Computed values

- TaRuSb [F-43m]: HSE06 calculated least direct gap 2.60 eV, calculated band gap with spin-orbit coupling 1.28 eV, calculated least direct gap with spin-orbit coupling 2.52 eV